DFT results

compound  case  functional  remark  result
H2S adsorbed on GaN(0001), with H on three in four of the top Ga atoms  coverage 0.95 per nm², intact  r2SCAN+rVV10  the slab has an unscreened polarization field  adsorption-induced deformation energy of the surface 0.23 eV; adsorbate distortion energy 0.01 eV; interaction energy between the deformed adsorbate and the deformed surface -1.51 eV; nonlocal correlation contribution to the adsorption energy (dispersion) -0.21 eV; zero-point energy change upon adsorption (ΔZPE) 0.08 eV; highest normal-mode wavenumber of the adsorbate in the harmonic approximation 2570 cm⁻¹
Al(NMe2)3 adsorbed on bare TiN(100)  molecularly adsorbed at 0.86 per nm²  r2SCAN+rVV10  -  adsorption-induced deformation energy of the surface 0.50 eV; adsorbate distortion energy 1.72 eV; interaction energy between the deformed adsorbate and the deformed surface -5.40 eV; nonlocal correlation contribution to the adsorption energy (dispersion) -0.94 eV
CrCp2 adsorbed on hydroxylated α-Al2O3(0001), with 15.3 bridging OH per nm²  coverage 0.73 per nm², intact  r2SCAN+rVV10  -  adsorption-induced deformation energy of the surface 0.02 eV; adsorbate distortion energy 0.01 eV; interaction energy between the deformed adsorbate and the deformed surface -0.82 eV; nonlocal correlation contribution to the adsorption energy (dispersion) -0.43 eV
atomic O adsorbed on 4H-SiC(000-1), with one H on each top C atom  adsorbate density 1.02 nm^-2  r2SCAN+rVV10  at best metastable, as a reacted form is lower in r2SCAN+rVV10; a bond of the surface opens  adsorption-induced deformation energy of the surface 2.86 eV; interaction energy between the deformed adsorbate and the deformed surface -6.31 eV; nonlocal correlation contribution to the adsorption energy (dispersion) -0.09 eV; zero-point energy change upon adsorption (ΔZPE) 0.11 eV; highest normal-mode wavenumber of the adsorbate in the harmonic approximation 1169 cm⁻¹
SiHMe3 adsorbed on Si(110), with one H on each top Si atom  molecularly adsorbed at 0.80 per nm²  r2SCAN+rVV10  -  adsorption-induced deformation energy of the surface 0.00 eV; adsorbate distortion energy 0.00 eV; interaction energy between the deformed adsorbate and the deformed surface -0.27 eV; nonlocal correlation contribution to the adsorption energy (dispersion) -0.21 eV
CO adsorbed on β-Si3N4(0001) with 6.0 NH2 and 6.0 NH per nm²  coverage 0.67 per nm², intact  r2SCAN+rVV10  at best metastable, as a reacted form is lower in r2SCAN+rVV10  adsorption-induced deformation energy of the surface 0.00 eV; adsorbate distortion energy 0.00 eV; interaction energy between the deformed adsorbate and the deformed surface -0.17 eV; nonlocal correlation contribution to the adsorption energy (dispersion) -0.09 eV; zero-point energy change upon adsorption (ΔZPE) 0.02 eV; highest normal-mode wavenumber of the adsorbate in the harmonic approximation 2175 cm⁻¹
NH3 precursor or reactant on a dried a-SiO2 film surface with strained, exposed Si and 1.4 free OH/nm²  molecularly adsorbed at 0.69 per nm²  r2SCAN+rVV10  one small patch, and a learned potential made the glass; the surface is metastable, as it has a lower form  adsorption-induced deformation energy of the surface 0.91 eV; adsorbate distortion energy 0.01 eV; interaction energy between the deformed adsorbate and the deformed surface -2.50 eV; nonlocal correlation contribution to the adsorption energy (dispersion) -0.12 eV; zero-point energy change upon adsorption (ΔZPE) 0.16 eV; highest normal-mode wavenumber of the adsorbate in the harmonic approximation 3564 cm⁻¹
GeCl4 adsorbed on amorphous HfO2 with 6.7 OH per nm²  coverage 0.84 per nm², intact  r2SCAN+rVV10  one small patch, and a learned potential made the glass; at best metastable, as a reacted form is lower in r2SCAN+rVV10  adsorption-induced deformation energy of the surface 1.79 eV; adsorbate distortion energy 2.53 eV; interaction energy between the deformed adsorbate and the deformed surface -5.69 eV; nonlocal correlation contribution to the adsorption energy (dispersion) -0.51 eV; zero-point energy change upon adsorption (ΔZPE) 0.03 eV; highest normal-mode wavenumber of the adsorbate in the harmonic approximation 370 cm⁻¹
NMe3 adsorbed on Mo(110), with half a layer of O in threefold hollows (2×1)  molecularly adsorbed at 0.89 per nm²  r2SCAN+rVV10  -  adsorption-induced deformation energy of the surface 0.21 eV; adsorbate distortion energy 0.06 eV; interaction energy between the deformed adsorbate and the deformed surface -1.34 eV; nonlocal correlation contribution to the adsorption energy (dispersion) -0.46 eV
CH4 adsorbed on bare CoSi2(111), ending in a Si-Co-Si trilayer  coverage 0.91 per nm², intact  r2SCAN+rVV10  -  adsorption-induced deformation energy of the surface 0.00 eV; adsorbate distortion energy 0.00 eV; interaction energy between the deformed adsorbate and the deformed surface -0.12 eV; nonlocal correlation contribution to the adsorption energy (dispersion) -0.09 eV; zero-point energy change upon adsorption (ΔZPE) 0.01 eV; highest normal-mode wavenumber of the adsorbate in the harmonic approximation 3144 cm⁻¹
HexSH adsorbed on Ru(0001), with a quarter layer of O in hcp hollows (2×2)  molecularly adsorbed at 0.99 per nm²  r2SCAN+rVV10  -  adsorption-induced deformation energy of the surface 0.06 eV; adsorbate distortion energy 0.09 eV; interaction energy between the deformed adsorbate and the deformed surface -2.36 eV; nonlocal correlation contribution to the adsorption energy (dispersion) -0.76 eV
acetylacetone (enol) adsorbed on a free monolayer of MoS2, with one top S in 16 missing  molecularly adsorbed at 0.72 per nm²  r2SCAN+rVV10  -  adsorption-induced deformation energy of the surface 0.00 eV; adsorbate distortion energy 0.00 eV; interaction energy between the deformed adsorbate and the deformed surface -0.55 eV; nonlocal correlation contribution to the adsorption energy (dispersion) -0.38 eV
H2S on an initially clean (110) surface of NiAl  molecularly adsorbed at 1.08 per nm²  r2SCAN+rVV10  -  adsorption-induced deformation energy of the surface 0.23 eV; adsorbate distortion energy 0.00 eV; interaction energy between the deformed adsorbate and the deformed surface -0.69 eV; nonlocal correlation contribution to the adsorption energy (dispersion) -0.18 eV; zero-point energy change upon adsorption (ΔZPE) 0.07 eV; highest normal-mode wavenumber of the adsorbate in the harmonic approximation 2584 cm⁻¹
trimethylaluminium on clean Al(111)  molecularly adsorbed at 0.91 per nm²  r2SCAN+rVV10  -  adsorption-induced deformation energy of the surface 0.00 eV; adsorbate distortion energy 0.41 eV; interaction energy between the deformed adsorbate and the deformed surface -1.09 eV; nonlocal correlation contribution to the adsorption energy (dispersion) -0.33 eV
HfCl4 on the fluorinated anatase TiO2(101) surface, terminal F 5.2 nm⁻², bridging F 5.2 nm⁻²  molecularly adsorbed at 0.86 per nm²  r2SCAN+rVV10  -  adsorption-induced deformation energy of the surface 0.12 eV; adsorbate distortion energy 0.21 eV; interaction energy between the deformed adsorbate and the deformed surface -0.88 eV; nonlocal correlation contribution to the adsorption energy (dispersion) -0.36 eV; zero-point energy change upon adsorption (ΔZPE) 0.02 eV; highest normal-mode wavenumber of the adsorbate in the harmonic approximation 388 cm⁻¹
AlEt3 adsorbed on bare Cu(111)  molecularly adsorbed at 1.14 per nm²  r2SCAN+rVV10  -  adsorption-induced deformation energy of the surface 0.17 eV; adsorbate distortion energy 1.41 eV; interaction energy between the deformed adsorbate and the deformed surface -2.99 eV; nonlocal correlation contribution to the adsorption energy (dispersion) -0.74 eV
SiHCl3(ads) on surface-fluorinated monoclinic-phase ZrO2(-111) with 18.0 F per 100 Å²  molecularly adsorbed at 0.75 per nm²  r2SCAN+rVV10  the surface is metastable, as it has a lower form  adsorption-induced deformation energy of the surface 0.04 eV; adsorbate distortion energy 0.01 eV; interaction energy between the deformed adsorbate and the deformed surface -0.51 eV; nonlocal correlation contribution to the adsorption energy (dispersion) -0.31 eV; zero-point energy change upon adsorption (ΔZPE) 0.02 eV; highest normal-mode wavenumber of the adsorbate in the harmonic approximation 2331 cm⁻¹
NH2 at the θ-TaN(0001) surface, fully NH-terminated on the next N sites  molecularly adsorbed at 1.12 per nm²  r2SCAN+rVV10  the program warned about an electronic state; an idealized termination; at best metastable, as a reacted form is lower in r2SCAN+rVV10; a bond of the surface opens  adsorption-induced deformation energy of the surface 1.51 eV; adsorbate distortion energy 0.01 eV; interaction energy between the deformed adsorbate and the deformed surface -2.55 eV; nonlocal correlation contribution to the adsorption energy (dispersion) -0.17 eV; zero-point energy change upon adsorption (ΔZPE) 0.23 eV; highest normal-mode wavenumber of the adsorbate in the harmonic approximation 3438 cm⁻¹
Sn(NMe2)4 adsorbed on Si0.5Ge0.5(100)-(2×1), with one Cl on each dimer atom  molecularly adsorbed at 0.82 per nm²  r2SCAN+rVV10  the gap nearly closes, so it's sensitive to the cell and method; one random arrangement of the alloy  adsorption-induced deformation energy of the surface 0.00 eV; adsorbate distortion energy 0.00 eV; interaction energy between the deformed adsorbate and the deformed surface -0.58 eV; nonlocal correlation contribution to the adsorption energy (dispersion) -0.42 eV
SiH4 adsorbed on fluorinated rutile GeO2(110) with 5.6 terminal and 5.6 bridging F per nm²  molecularly adsorbed at 0.93 per nm²  r2SCAN+rVV10  -  adsorption-induced deformation energy of the surface 0.00 eV; adsorbate distortion energy 0.00 eV; interaction energy between the deformed adsorbate and the deformed surface -0.19 eV; nonlocal correlation contribution to the adsorption energy (dispersion) -0.13 eV; zero-point energy change upon adsorption (ΔZPE) 0.04 eV; highest normal-mode wavenumber of the adsorbate in the harmonic approximation 2254 cm⁻¹
HCl on the rutile SnO2(110) facet, hydroxylated with 4.7 terminal and 4.7 bridging OH per nm²  molecularly adsorbed at 0.78 per nm²  r2SCAN+rVV10  at best metastable, as a reacted form is lower in r2SCAN+rVV10  adsorption-induced deformation energy of the surface 0.22 eV; adsorbate distortion energy 0.34 eV; interaction energy between the deformed adsorbate and the deformed surface -1.10 eV; nonlocal correlation contribution to the adsorption energy (dispersion) -0.13 eV; zero-point energy change upon adsorption (ΔZPE) 0.03 eV; highest normal-mode wavenumber of the adsorbate in the harmonic approximation 1162 cm⁻¹